First-principles data

Q: What does r²SCAN+rVV10 give for Sr₃Fe₂O₄Br₂ [#139]?
A: The total magnetic moment per atom is 0.69 μ_B/atom.

Q: What does PBEsol+SOC give for Fe₇Pt₃PdNi₃ [#99]?
A: The total magnetic moment per atom is 1.60 μ_B/atom.

Q: What does r2SCAN give for ZnVO₃ [#15] (ferromagnetic)?
A: The total magnetic moment per atom is 0.20 μ_B/atom.

Q: What does r2SCAN give for WCo5 [Cmmm] (+2.4% biaxial strain in the (001) plane, other dimensions held)?
A: The total magnetic moment per atom is 0.98 μ_B/atom.

Q: What does HSE12 give for LiFeO3 [R-3]?
A: The total magnetic moment per atom is 0.00 μ_B/atom.

Task: estimate the vdW-DF-C09 result for LiFeC2O6 [R-3] (remark: not the ground state).
Answer: total magnetic moment per atom 0.50 μ_B/atom

Task: estimate the r2SCAN result for a 2D sheet of VOCl (+1.2% in-plane biaxial strain).
Answer: total magnetic moment per atom 0.67 μ_B/atom

Q: What does DD-RSH-CAM give for Cs2MnF2Br4 [I4/mmm]?
A: The total magnetic moment per atom is 0.33 μ_B/atom.

Task: estimate the r²SCAN-L result for Ir₂Co₇Ni [#156] (at 20 GPa).
Answer: total magnetic moment per atom 1.25 μ_B/atom

Q: What does PBEsol+SOC give for NiZr₄N₅ [#87]?
A: The total magnetic moment per atom is 0.14 μ_B/atom.

Task: estimate the SOGGA11 result for CsAuMnTe₂ [#67] (↑↑ spin arrangement).
Answer: total magnetic moment per atom 1.00 μ_B/atom

Q: What does OFR2 give for Pu [#11] (remark: doubtful)?
A: The total magnetic moment per atom is 0.12 μ_B/atom.

Task: estimate the rev-vdW-DF2 result for Pt2Re2Se5Te3 [P3m1] (remark: doubtful: the run may have ended in a false, metastable or unconverged electronic or spin state).
Answer: total magnetic moment per atom 0.00 μ_B/atom

Task: estimate the r2SCAN result for MnCo₄Ga₃ [#47] (biaxially strained by +2.4% in the (100) plane) (remark: doubtful).
Answer: total magnetic moment per atom 0.64 μ_B/atom

Task: estimate the r²SCAN+rVV10 result for IrCo₅Al₂ [#38].
Answer: total magnetic moment per atom 1.05 μ_B/atom

Task: estimate the r2SCAN result for Pd9NiAg2 [P4/mmm] (-1% biaxial strain in the (001) plane) (remark: doubtful: the k-mesh, or the interpolation on it, may be too coarse).
Answer: total magnetic moment per atom 0.25 μ_B/atom